First-principles data

| compound | space group | method | remark | result |
|---|---|---|---|---|
| FeIrO8Sr4 | Cmmm, no. 65 | r²SCAN+U | - | d ln μ/d ln V of the magnetic moment μ 0.03; incompressibility K 129 GPa |
| Ba3Pt2Zn2 | Immm, no. 71 | r²SCAN | - | V_zz at the Zn nucleus 7.16 ×10²¹ V/m²; EFG asymmetry parameter η at the Zn site 0.15; Zn NQCC (absolute value) 21.1 MHz; highest-frequency Zn NQR line 6.31 MHz |
| C16H24Cl4CuN2 | C2 | r²SCAN+rVV10 | - | stiffness coefficient c11 12.3 GPa; stiffness coefficient c12 6.7 GPa; stiffness coefficient c13 9.3 GPa; stiffness coefficient c22 18.2 GPa; stiffness coefficient c23 12.1 GPa; stiffness coefficient c33 18.7 GPa |
| Cu2Zn2Ga | C2/m | r²SCAN | - | E_form -0.04 eV atom⁻¹ |
| Fe3Te4 | R-3, no. 148 | r²SCAN | - | d ln μ/d ln V of the magnetic moment μ 0.38; incompressibility K 34.5 GPa |
| S2SeZr2 | C2/c, no. 15 | r²SCAN | - | closest Zr–S contact distance 2.55 Å; closest Zr–Se contact distance 2.71 Å |
| P2S6ScTl | Fdd2, no. 43 | r²SCAN+rVV10 | - | band center ε_3p − E_VBM of occupied S states -2.36 eV |
| BaGaIr2P | I4mm, no. 107 | r²SCAN | - | calculated SOC-corrected band gap 0.00 eV |
| FeGa | R-3m, no. 166 | r²SCAN | - | Bader partial charge averaged over Fe sites 0.04 e; Bader partial charge averaged over Ga sites -0.04 e |
| Co3PW2 | P6_3/mmc, no. 194 | r²SCAN | - | bulk elastic modulus 322 GPa |
| Cr2Se3 (chromium sesquiselenide) | P-1, no. 2 | r²SCAN | - | volume magnetization μ_0M 0.69 T; spin polarization at E_F 100 % |
| C6H5AgN2S | P2_12_12_1, no. 19 | HSE | - | calculated band gap E_g 3.47 eV |
| BaCuGe2SiSr | Fmmm, no. 69 | r²SCAN | - | V_zz at the Ge nucleus 5.42 ×10²¹ V/m²; EFG asymmetry parameter η at the Ge site 0.15; Ge NQCC (absolute value) 25.7 MHz; highest-frequency Ge NQR line 4.27 MHz; V_zz at the Si nucleus 2.57 ×10²¹ V/m²; EFG asymmetry parameter η at the Si site 0.46 |
| YbCN3H3 | P6_3/m, no. 176 | r²SCAN | - | percentage of solar radiation absorbed by an opaque slab 86 %; fraction of daylight transmitted by a 10-nm-thick film 83 %; spectral width of the indefinite-permittivity range 0.00 eV; mean imaginary part of the interband dielectric function from 800 to 2500 nm 1.5 |
| Rb2MnSe2S | P-1 | r²SCAN+rVV10 | - | VB1–VB2 splitting in the spin channel of the VBM 0.02 eV |
| Ca3Pd4Zr | P4/mmm, no. 123 | r²SCAN | metallic, and in good metals electrons carry most of the heat | Pugh ratio (K/G) 2.57; P-wave velocity V_P 4.18 km/s; transverse elastic wave velocity v_t 2.12 km/s; average acoustic velocity 2.37 km/s; characteristic Debye temperature Θ 256 K; minimum lattice contribution to the thermal conductivity 0.61 W/mK |